We ran MACE-MPA-0+D3(BJ) (machine-learned potential) on YAlCl6 (C2) (remark: without LO-TO splitting) and found that its maximum zone-center phonon frequency (no LO-TO splitting) is 350 cm^-1.
We ran HSE06+D3(BJ) on S7 Se1 Sn2 Ta2 (P3m1, no. 156) (remark: without LO-TO splitting) and found that its maximum zone-center phonon frequency (no LO-TO splitting) is 406 cm^-1.
When CdI2-type SnSe₂ (under uniaxial strain of +4.5% in the [112̄0] direction) is calculated with PET-OMat-S+D3(BJ) (machine-learned potential) (remark: doubtful: it relaxed to a cell whose proportions differ from the given one's by over 8%; without LO-TO splitting), the maximum zone-center phonon frequency (no LO-TO splitting) is 228 cm^-1.
We ran DFT-PBEsol on Ir1 Nb1 (P2/m, no. 10) (remark: without LO-TO splitting) and found that its maximum zone-center phonon frequency (no LO-TO splitting) is 210 cm^-1.